First-principles data

alpha-quartz SiO2 (space group #154), S replacing O complexed with an O monovacancy, spin magnetic moments of 1 and 0 μB in charge states -1 and -2, respectively, metastable in charge state -2 / HSE06 (remark: the same atoms are lower as another defect; one charge would lose its carrier to a band; such barriers missed their lab check, and real ones can be far lower) / classical electron capture barrier at charge -1 from the configuration coordinate diagram: 0.61 eV / Marcus barrier for conduction-band electron capture by the -1 charge state: 0.47 eV
Cl at the coincidence interface of Rh(111) with Ta-terminated WC-type TaN(0001), one solute atom per 1.00 nm², matched at 16:13 surface cells, rotated by 13.9°, TaN strained by 1.5% and 1.5% / r2SCAN (remark: not checked against measurements; an idealized interface, with no sites tried inside the TaN) / segregation energy at the preferred site with respect to the substitutional position in bulk Rh (negative = exothermic): -0.68 eV
GaP (space group #216), Zn_Ga at the Ga core of the 90° Shockley partial dislocation, Burgers vector 1/6⟨112⟩, line along ⟨110⟩, glide plane (111), core structure: glide set, with the double-period reconstruction, one defect per 15.4 Å of line / r2SCAN / distance between Zn and its closest neighboring atom at the core, charge +1: 2.27 angstrom / Loewdin partial charge of the zinc atom at the dislocation core, for overall defect charge +1: 1.24 e / distance r from the core center, most stable site, charge state +1: 3.3 angstrom / Voronoi excess volume, before segregation, of its most favourable core site at charge +1: 5.8 %
a-InGaZnO4 model prepared by cooling at 3 K/ps, Zn atom (bonded to 4 O; 3.14 Å from the defect) at interstitial H (charge +1; as a hydroxyl; nearest metals Ga at 2.5 Å, Zn at 2.7 Å, Zn at 2.7 Å, In at 2.8 Å and Zn at 2.8 Å) / HSE06 on r2SCAN geometries (remark: such values missed their lab check; a learned potential made the glass) / electric quadrupole interaction constant C_Q(⁶⁷Zn): -11.7 MHz
corundum (Al2O3), C replacing Al, charge +3, spin 1, about C1 symmetry, nucleus: O with 4 Al at 1.87 to 2.06 Å, 2.44 Å from the atom with the most spin / DD-PBE0 on HSE06 geometries (remark: the sign means little, as η is near 1) / ¹⁷O quadrupole coupling constant: -0.89 MHz
S adsorbed on free-standing single-layer 2H-MoTe2 / r2SCAN+rVV10 (remark: not checked against measurements) / binding energy of the free neutral atom to the sheet (positive if bound): 2.12 eV
an O vacancy with added N near the interface of amorphous Al2O3 on amorphous In3GaZn2O8, 0.4 Å into the amorphous In3GaZn2O8 from interface 1 / HSE06 (remark: one site in one model; a lower structure may be missing; not checked against measurements) / energy required to remove the N atom to a free atom, with the Fermi level at midgap of amorphous In3GaZn2O8: 0.04 eV / energy released on binding a free N atom, with the Fermi level at the conduction-band minimum of amorphous In3GaZn2O8: 2.31 eV
CoCp(CO)2 adsorbed on bare monoclinic HfO2(-111), not dissociated, surface concentration 0.76E14 cm-2 / HSE06-D3//r2SCAN+rVV10 (remark: not checked against measurements) / E_ads (negative for stable adsorption): -1.57 eV